Computed values

* α-cristobalite SiO2(101) with 4.9 F per nm², then modified (O replaced by 2 F: 3.7 per nm²), recoil ejection of SiF3 from the surface, kick along the outward normal to the group SiF3 as a whole, which has 1 Si-O bond to the surface and whose Si lies 1.02 Å below the highest atom, 1.63 nm² cell at 0 K: r2SCAN molecular dynamics (remark: not checked against measurements) outward kinetic energy left to the SiF3O once it has escaped (estimated after a recoil of 10.96 eV) 0.17 eV, outward kinetic energy left to the SiF3O once it has escaped (estimated after a recoil of 11.56 eV) 0.22 eV